A surface Ir atom (bonded to 9 Ir, and to F of the adsorbate; level with the adsorbate-free surface's top heavy atom; one of 2 alike) beside reacted NF3 (split into FN (on Ir) and 2 × F (on Ir)) on bare Ir(111) (coverage 0.98 per nm²) was studied in r2SCAN ΔSCF on r2SCAN+rVV10 geometries (remark: its lab check passed, but had no case like this; other products may be lower), where its Ir 4f7/2 binding energy (referenced to the Fermi level, calibrated to one measured line) equals 60.95 eV, its iridium 4f7/2 core-electron binding energy shift (ΔCEBE) from the same level in the substrate equals 0.14 eV, its Ir 4f7/2 BE shift from the substrate line (initial-state part only) equals 0.13 eV and its final-state contribution to the Ir 4f7/2 core-level shift relative to the substrate peak equals 0.01 eV.